Formula; Case; Method; Remark; Result
gaseous Ti(NH2)4; name: tetraamidotitanium; binary-encounter-Bethe (BEB) theory on G0W0 levels//ωB97X-D3(BJ); not checked against measurements; "Maxwell-averaged electron ionisation rate coefficient ⟨σv⟩ at T_e = 2 eV 6.7e-16 m³/s; Maxwell-averaged electron ionisation rate coefficient ⟨σv⟩ at T_e = 3 eV 4.6e-15 m³/s; Maxwell-averaged electron ionisation rate coefficient ⟨σv⟩ at T_e = 5 eV 2.6e-14 m³/s; Maxwell-averaged electron ionisation rate coefficient ⟨σv⟩ at T_e = 10 eV 1.2e-13 m³/s"
gaseous TiCl2(NMe2)2; name: dichlorobis(dimethylamido)titanium; binary-encounter-Bethe (BEB) theory on G0W0 levels//ωB97X-D3(BJ); not checked against measurements; "Maxwell-averaged electron ionisation rate coefficient ⟨σv⟩ at T_e = 2 eV 7.2e-16 m³/s; Maxwell-averaged electron ionisation rate coefficient ⟨σv⟩ at T_e = 3 eV 5.8e-15 m³/s; Maxwell-averaged electron ionisation rate coefficient ⟨σv⟩ at T_e = 5 eV 3.8e-14 m³/s; Maxwell-averaged electron ionisation rate coefficient ⟨σv⟩ at T_e = 10 eV 1.9e-13 m³/s"
gaseous Zr(OMe)4(NH3); name: amminetetramethoxozirconium; binary-encounter-Bethe (BEB) theory on G0W0 levels//ωB97X-D3(BJ); not checked against measurements; "Maxwell-averaged electron ionisation rate coefficient ⟨σv⟩ at T_e = 2 eV 7.4e-16 m³/s; Maxwell-averaged electron ionisation rate coefficient ⟨σv⟩ at T_e = 3 eV 5.8e-15 m³/s; Maxwell-averaged electron ionisation rate coefficient ⟨σv⟩ at T_e = 5 eV 3.7e-14 m³/s; Maxwell-averaged electron ionisation rate coefficient ⟨σv⟩ at T_e = 10 eV 1.9e-13 m³/s"
gaseous Ti(NMe2)(OH)2; name: (dimethylamido)dihydroxotitanium; binary-encounter-Bethe (BEB) theory on Hartree-Fock orbitals with an ωB97M-V threshold; not checked against measurements; "Maxwell-averaged electron ionisation rate coefficient ⟨σv⟩ at T_e = 2 eV 5.1e-16 m³/s; Maxwell-averaged electron ionisation rate coefficient ⟨σv⟩ at T_e = 3 eV 3.2e-15 m³/s"
gaseous BCl2(OEt); name: dichloro(ethoxy)borane; binary-encounter-Bethe (BEB) theory on G0W0 levels//ωB97X-D3(BJ); not checked against measurements; "Maxwell-averaged electron ionisation rate coefficient ⟨σv⟩ at T_e = 2 eV 1.9e-16 m³/s; Maxwell-averaged electron ionisation rate coefficient ⟨σv⟩ at T_e = 3 eV 2.1e-15 m³/s; Maxwell-averaged electron ionisation rate coefficient ⟨σv⟩ at T_e = 5 eV 1.7e-14 m³/s; Maxwell-averaged electron ionisation rate coefficient ⟨σv⟩ at T_e = 10 eV 9.7e-14 m³/s"
gaseous HfCl(NH2); name: amidochlorohafnium; binary-encounter-Bethe (BEB) theory on G0W0 levels//ωB97X-D3(BJ); "not checked against measurements; the spin-orbit correction may lower a closed shell slightly too much"; "Maxwell-averaged electron ionisation rate coefficient ⟨σv⟩ at T_e = 2 eV 1.4e-15 m³/s; Maxwell-averaged electron ionisation rate coefficient ⟨σv⟩ at T_e = 3 eV 6.8e-15 m³/s; Maxwell-averaged electron ionisation rate coefficient ⟨σv⟩ at T_e = 5 eV 2.9e-14 m³/s; Maxwell-averaged electron ionisation rate coefficient ⟨σv⟩ at T_e = 10 eV 1.1e-13 m³/s"
gaseous NHCl; name: chlorohydridonitrogen; binary-encounter-Bethe (BEB) theory on Hartree-Fock orbitals with an ωB97M-V threshold; not checked against measurements; "Maxwell-averaged electron ionisation rate coefficient ⟨σv⟩ at T_e = 2 eV 1e-16 m³/s; Maxwell-averaged electron ionisation rate coefficient ⟨σv⟩ at T_e = 3 eV 9e-16 m³/s; Maxwell-averaged electron ionisation rate coefficient ⟨σv⟩ at T_e = 5 eV 6.3e-15 m³/s"
gaseous NiF(dmamp); name: (1-dimethylamino-2-methyl-2-propoxo)fluoronickel; binary-encounter-Bethe (BEB) theory on Hartree-Fock orbitals with an ωB97M-V threshold; "not checked against measurements; its ionization threshold is unsure"; "Maxwell-averaged electron ionisation rate coefficient ⟨σv⟩ at T_e = 2 eV 2.4e-16 m³/s; Maxwell-averaged electron ionisation rate coefficient ⟨σv⟩ at T_e = 3 eV 2.3e-15 m³/s"
gaseous SMe; name: methanethiyl radical; binary-encounter-Bethe (BEB) theory on G0W0 levels//ωB97X-D3(BJ); not checked against measurements; "Maxwell-averaged electron ionisation rate coefficient ⟨σv⟩ at T_e = 2 eV 2.6e-16 m³/s; Maxwell-averaged electron ionisation rate coefficient ⟨σv⟩ at T_e = 3 eV 1.9e-15 m³/s; Maxwell-averaged electron ionisation rate coefficient ⟨σv⟩ at T_e = 5 eV 1.1e-14 m³/s; Maxwell-averaged electron ionisation rate coefficient ⟨σv⟩ at T_e = 10 eV 5.5e-14 m³/s"
gaseous Ca(O2CH)2; name: bis(formato)calcium; binary-encounter-Bethe (BEB) theory on Hartree-Fock orbitals with an ωB97M-V threshold; not checked against measurements; Maxwell-averaged electron ionisation rate coefficient ⟨σv⟩ at T_e = 2 eV 1.1e-16 m³/s
gaseous W(CO)5(NCMe); name: (acetonitrile)pentacarbonyltungsten; binary-encounter-Bethe (BEB) theory on G0W0 levels//ωB97X-D3(BJ); not checked against measurements; "Maxwell-averaged electron ionisation rate coefficient ⟨σv⟩ at T_e = 2 eV 1.9e-15 m³/s; Maxwell-averaged electron ionisation rate coefficient ⟨σv⟩ at T_e = 3 eV 9.5e-15 m³/s; Maxwell-averaged electron ionisation rate coefficient ⟨σv⟩ at T_e = 5 eV 4.5e-14 m³/s; Maxwell-averaged electron ionisation rate coefficient ⟨σv⟩ at T_e = 10 eV 2e-13 m³/s"
gaseous MoO2Cl2(thf); name: dichlorodioxo(tetrahydrofuran)molybdenum; binary-encounter-Bethe (BEB) theory on Hartree-Fock orbitals with an ωB97M-V threshold; not checked against measurements; "Maxwell-averaged electron ionisation rate coefficient ⟨σv⟩ at T_e = 2 eV 2.1e-16 m³/s; Maxwell-averaged electron ionisation rate coefficient ⟨σv⟩ at T_e = 3 eV 2.4e-15 m³/s; Maxwell-averaged electron ionisation rate coefficient ⟨σv⟩ at T_e = 5 eV 2e-14 m³/s; Maxwell-averaged electron ionisation rate coefficient ⟨σv⟩ at T_e = 10 eV 1.3e-13 m³/s"
gaseous Ga(AsH3); name: (arsine)gallium; binary-encounter-Bethe (BEB) theory on G0W0 levels//ωB97X-D3(BJ); not checked against measurements; "Maxwell-averaged electron ionisation rate coefficient ⟨σv⟩ at T_e = 2 eV 2.6e-15 m³/s; Maxwell-averaged electron ionisation rate coefficient ⟨σv⟩ at T_e = 3 eV 9.6e-15 m³/s; Maxwell-averaged electron ionisation rate coefficient ⟨σv⟩ at T_e = 5 eV 3.3e-14 m³/s; Maxwell-averaged electron ionisation rate coefficient ⟨σv⟩ at T_e = 10 eV 1.1e-13 m³/s"
gaseous CoBr(CO); name: bromo(carbonyl)cobalt; binary-encounter-Bethe (BEB) theory on G0W0 levels//ωB97X-D3(BJ); not checked against measurements; "Maxwell-averaged electron ionisation rate coefficient ⟨σv⟩ at T_e = 2 eV 4.1e-16 m³/s; Maxwell-averaged electron ionisation rate coefficient ⟨σv⟩ at T_e = 3 eV 2.9e-15 m³/s; Maxwell-averaged electron ionisation rate coefficient ⟨σv⟩ at T_e = 5 eV 1.6e-14 m³/s; Maxwell-averaged electron ionisation rate coefficient ⟨σv⟩ at T_e = 10 eV 7.6e-14 m³/s"
gaseous GaMe3(NMe3); name: trimethyl(trimethylamine)gallium; binary-encounter-Bethe (BEB) theory on G0W0 levels//ωB97X-D3(BJ); not checked against measurements; "Maxwell-averaged electron ionisation rate coefficient ⟨σv⟩ at T_e = 2 eV 6.7e-16 m³/s; Maxwell-averaged electron ionisation rate coefficient ⟨σv⟩ at T_e = 3 eV 5.2e-15 m³/s; Maxwell-averaged electron ionisation rate coefficient ⟨σv⟩ at T_e = 5 eV 3.3e-14 m³/s; Maxwell-averaged electron ionisation rate coefficient ⟨σv⟩ at T_e = 10 eV 1.7e-13 m³/s"
gaseous Cu(acac)(CNMe); name: (acetylacetonato)(methyl isocyanide)copper; binary-encounter-Bethe (BEB) theory on G0W0 levels//ωB97X-D3(BJ); not checked against measurements; "Maxwell-averaged electron ionisation rate coefficient ⟨σv⟩ at T_e = 2 eV 1.1e-15 m³/s; Maxwell-averaged electron ionisation rate coefficient ⟨σv⟩ at T_e = 3 eV 6.6e-15 m³/s; Maxwell-averaged electron ionisation rate coefficient ⟨σv⟩ at T_e = 5 eV 3.7e-14 m³/s; Maxwell-averaged electron ionisation rate coefficient ⟨σv⟩ at T_e = 10 eV 1.8e-13 m³/s"
gaseous VPhCl3; name: trichloro(phenyl)vanadium; binary-encounter-Bethe (BEB) theory on G0W0 levels//ωB97X-D3(BJ); not checked against measurements; "Maxwell-averaged electron ionisation rate coefficient ⟨σv⟩ at T_e = 2 eV 6.7e-16 m³/s; Maxwell-averaged electron ionisation rate coefficient ⟨σv⟩ at T_e = 3 eV 5.7e-15 m³/s; Maxwell-averaged electron ionisation rate coefficient ⟨σv⟩ at T_e = 5 eV 3.8e-14 m³/s; Maxwell-averaged electron ionisation rate coefficient ⟨σv⟩ at T_e = 10 eV 1.9e-13 m³/s"
gaseous HfI4; name: hafnium tetraiodide; binary-encounter-Bethe (BEB) theory on G0W0 levels//ωB97X-D3(BJ); not checked against measurements; "Maxwell-averaged electron ionisation rate coefficient ⟨σv⟩ at T_e = 2 eV 1.3e-15 m³/s; Maxwell-averaged electron ionisation rate coefficient ⟨σv⟩ at T_e = 3 eV 9.9e-15 m³/s; Maxwell-averaged electron ionisation rate coefficient ⟨σv⟩ at T_e = 5 eV 5.6e-14 m³/s; Maxwell-averaged electron ionisation rate coefficient ⟨σv⟩ at T_e = 10 eV 2.4e-13 m³/s"
gaseous BiF3; name: bismuth trifluoride; binary-encounter-Bethe (BEB) theory on G0W0 levels//ωB97X-D3(BJ); not checked against measurements; "Maxwell-averaged electron ionisation rate coefficient ⟨σv⟩ at T_e = 2 eV 3.8e-17 m³/s; Maxwell-averaged electron ionisation rate coefficient ⟨σv⟩ at T_e = 3 eV 5.4e-16 m³/s; Maxwell-averaged electron ionisation rate coefficient ⟨σv⟩ at T_e = 5 eV 5.3e-15 m³/s; Maxwell-averaged electron ionisation rate coefficient ⟨σv⟩ at T_e = 10 eV 3.7e-14 m³/s"
gaseous TiCl2I; name: dichloroiodotitanium; binary-encounter-Bethe (BEB) theory on Hartree-Fock orbitals with an ωB97M-V threshold; "not checked against measurements; its ionization threshold is unsure"; "Maxwell-averaged electron ionisation rate coefficient ⟨σv⟩ at T_e = 2 eV 3.8e-16 m³/s; Maxwell-averaged electron ionisation rate coefficient ⟨σv⟩ at T_e = 3 eV 3.3e-15 m³/s"
gaseous AuCl(PMe3); name: chloro(trimethylphosphine)gold; binary-encounter-Bethe (BEB) theory on G0W0 levels//ωB97X-D3(BJ); not checked against measurements; "Maxwell-averaged electron ionisation rate coefficient ⟨σv⟩ at T_e = 2 eV 8.3e-16 m³/s; Maxwell-averaged electron ionisation rate coefficient ⟨σv⟩ at T_e = 3 eV 6.1e-15 m³/s; Maxwell-averaged electron ionisation rate coefficient ⟨σv⟩ at T_e = 5 eV 3.6e-14 m³/s; Maxwell-averaged electron ionisation rate coefficient ⟨σv⟩ at T_e = 10 eV 1.8e-13 m³/s"
gaseous HfF2(NMe2); name: (dimethylamido)difluorohafnium; binary-encounter-Bethe (BEB) theory on G0W0 levels//ωB97X-D3(BJ); not checked against measurements; "Maxwell-averaged electron ionisation rate coefficient ⟨σv⟩ at T_e = 2 eV 7.7e-16 m³/s; Maxwell-averaged electron ionisation rate coefficient ⟨σv⟩ at T_e = 3 eV 4.3e-15 m³/s; Maxwell-averaged electron ionisation rate coefficient ⟨σv⟩ at T_e = 5 eV 2.2e-14 m³/s; Maxwell-averaged electron ionisation rate coefficient ⟨σv⟩ at T_e = 10 eV 1e-13 m³/s"
gaseous HfF(NH3); name: amminefluorohafnium; binary-encounter-Bethe (BEB) theory on Hartree-Fock orbitals with an ωB97M-V threshold; "not checked against measurements; its ionization threshold is unsure"; Maxwell-averaged electron ionisation rate coefficient ⟨σv⟩ at T_e = 2 eV 3.7e-15 m³/s
gaseous MnF; name: manganese monofluoride; binary-encounter-Bethe (BEB) theory on G0W0 levels//ωB97X-D3(BJ); not checked against measurements; "Maxwell-averaged electron ionisation rate coefficient ⟨σv⟩ at T_e = 2 eV 2.8e-16 m³/s; Maxwell-averaged electron ionisation rate coefficient ⟨σv⟩ at T_e = 3 eV 1.6e-15 m³/s; Maxwell-averaged electron ionisation rate coefficient ⟨σv⟩ at T_e = 5 eV 8.3e-15 m³/s; Maxwell-averaged electron ionisation rate coefficient ⟨σv⟩ at T_e = 10 eV 3.7e-14 m³/s"